Computed values

| Formula | Space group | Theory | Result |
|---|---|---|---|
| thortveitite-type Sc2Ge2O7 | C2/m, monoclinic | r²SCAN | high-frequency relative permittivity 3.58; lowest optical phonon frequency ω_opt(Γ) 32 cm-1; frequency of the highest optical mode at the Γ point (LO–TO splitting included) 1078 cm-1 |
| SbCl2F | P-1 | r²SCAN | high-frequency relative permittivity 3.36 |
| La2MgO4 | Cmce | LDA | high-frequency relative permittivity 4.87; lowest optical phonon frequency ω_opt(Γ) 68 cm-1; frequency of the highest optical mode at the Γ point (LO–TO splitting included) 733 cm-1; zero-frequency birefringence 2.58; frequency of the softest polar mode 99 cm-1 |
| hexagonal KAcO2 | P6_3/mmc, hexagonal | r²SCAN | high-frequency relative permittivity 3.36; wavenumber of the softest optical phonon 25 cm-1; frequency of the highest optical mode at the Γ point (LO–TO splitting included) 460 cm-1; K vibrational wavenumber (in phase with its own images) 118 cm-1 |
| hexagonal Rb2HfGe3O9 | P6_3/m, hexagonal | r²SCAN | high-frequency relative permittivity 2.97; lowest optical phonon frequency ω_opt(Γ) 58 cm-1; frequency of the highest optical mode at the Γ point (LO–TO splitting included) 958 cm-1 |
| hexagonal Be2AlF7 | P6_3/m, hexagonal | r²SCAN | high-frequency relative permittivity 1.74 |
| tetragonal ordered Ga0.5Al0.5As | P-4m2, tetragonal | r²SCAN | high-frequency relative permittivity 9.63 |
| monoclinic Nb2B2O7(C2O4) | Cm, monoclinic | r²SCAN | high-frequency relative permittivity 2.69 |
| rhombohedral ordered Na0.5Li0.5TaN2 | R-3m, rhombohedral | r²SCAN | high-frequency relative permittivity 8.10; lowest optical phonon frequency ω_opt(Γ) 22 cm-1; frequency of the highest optical mode at the Γ point (LO–TO splitting included) 691 cm-1; frequency of the softest polar mode 38 cm-1 |
| lanarkite-type Pb2MoO5 | - | r²SCAN | high-frequency relative permittivity 4.53 |